Calculated properties

Formula & Space group & Case & Method & Remark & Result \\
\hline
InAl2P3 & Immm & - & r2SCAN+rVV10 & - & density of states within about 0.2 eV of the Fermi level 0.392 states/eV per atom \\
Ga4B2As3Sb3 & P3m1 & - & PBEsol & - & lowest optical phonon at the zone centre (negative if imaginary) 31.54 cm⁻¹ \\
NaInGeF6 & P312 & on the lattice of NaInSnF6 & r2SCAN & - & mean distance to the nearest neighbour 1.991 Å; mean distance from the Ge site to its 6 nearest neighbours 1.814 Å \\
YCu$_{2}$GeAs & I4mm & - & HSE06 & - & formation energy -0.59 eV/atom \\
TaMo$_{5}$ & P-1 & - & PBEsol+DMFT & - & largest lasting moment of a d shell in the paramagnet 0.070 μB; largest instantaneous moment of a d shell 1.748 μB; mass enhancement of the quasiparticles 1.082 \\
Au$_{3}$BiTe$_{4}$ & C2/m & fixed Ag$_{3}$BiTe$_{4}$ cell & r2SCAN & - & lowest optical phonon at the zone centre (negative if imaginary) -62.27 cm⁻¹ \\
SnPb$_{3}$Se$_{2}$Te$_{2}$ & Fmm2 & - & HSE06 & - & formation energy -0.46 eV/atom \\
SrLa$_{2}$HfO$_{6}$ & R-3 & - & PBEsol & without LO-TO splitting & highest zone-center phonon frequency 655 cm-1 \\